[LAK ΔSCF on r²SCAN geometries] amorphous InGaZnO4 with a low mass density of 4.75 g cm⁻³, O atom (neighbours Zn at 1.92 Å (which has 4 O), In at 2.09 Å (4 O), In at 2.45 Å (6 O), In at 2.48 Å (5 O); 2.73 Å from the defect) at an O vacancy (charge +2; the missing O was bonded to 2 In and 1 Zn; nearest metals In at 2.2 Å, Zn at 2.3 Å, In at 2.4 Å, Ga at 3.2 Å and In at 3.5 Å) (remark: not checked against measurements; a learned potential made the glass; includes a lasting rearrangement of the glass; without the cell's charged background, about 0.2 eV higher per unit of positive charge): XPS chemical shift ΔE_b of the O 1s level relative to its mean in the defect-free film = 0.03 eV